r²SCAN+rVV10 run on vanadium ditelluride (P-6m2, No. 187), keeping the MoTe2 lattice finished: mean nearest-neighbour (NN) spacing = 2.693 angstrom, mean distance between the vanadium site and the 6 closest atoms = 2.693 angstrom
optPBE-vdW run on cubic Mn2RuSn (F-43m, No. 216) finished: DOS within ~0.2 eV of E_F = 1.196 states/eV per atom, average v_F = 1.784 10⁵ m/s, spin polarization near the Fermi level = -49.08 %, maximum atom-resolved spin moment = 3.331 μ_B
evGW0@r²SCAN run on LiCd2AlSe4 (I-4, No. 82), under 2 GPa pressure finished: theoretical direct band gap = 3.279 eV
PET-OMAD-S+D3(BJ) (machine-learned potential) run on HfZr2SSe5 (Cm) finished: average volume per atom = 22.3 Å3/atom
DFT-PBEsol run on Tl2In3Br3I2 (C2/m) finished: m_e* = 0.24 m₀
r²SCAN+D3(BJ)-ATM run on Li2TiO3 (Cmmm) finished: highest Gamma-point phonon wavenumber of the calculated cell = 713.6 cm⁻¹
rVV10 run on W3VSe4Te4 (Pmm2, No. 25) finished: bulk modulus B = 44 GPa
DFT-r2SCAN run on Ti2GeO (R3m, No. 160) (remark: without LO-TO splitting) finished: highest Γ-point phonon frequency = 478 cm⁻¹
DFT-PBEsol run on LuScIn2N4 (Cmmm, No. 65) finished: ΔH_f = -0.86 eV per atom
SG4 run on Ca4CuZn (P4/mmm) finished: ΔH_f = -0.05 eV per atom
GW (G0W0@r²SCAN) run on KAu2PSe4 (I222), at 4.5 GPa finished: theoretical band gap = 1.02 eV
DFT (LDA) run on YAgSe2 (P-421m, No. 113) finished: m_e* = 0.34 m₀
DFT-r2SCAN run on Rb2Cu2SeTe (P-6m2) finished: lowest zone-center optical phonon frequency (negative if imaginary) = 29.62 cm⁻¹
DFT (LDA) run on Mg6IrRh2Cu3 (C2/m, No. 12), under 6 GPa pressure finished: DOS within ~0.4 eV of E_F = 0.324 states/eV per atom
DFT-HSE06 run on SrYLiSe3 (Cmcm) finished: ΔH_f = -2.01 eV per atom
DFT-r2SCAN run on CaCuNiGa2 (I-4m2, No. 119) finished: DOS within ~0.2 eV of E_F = 0.504 states/eV per atom, isotropically averaged Drude plasma energy = 5.984 eV, in-plane Drude plasma frequency = 6.195 eV, directionally averaged resistivity–mean free path product = 9.673 10⁻¹⁶ Ω m², ρλ perpendicular to the c-axis = 8.719 10⁻¹⁶ Ω m²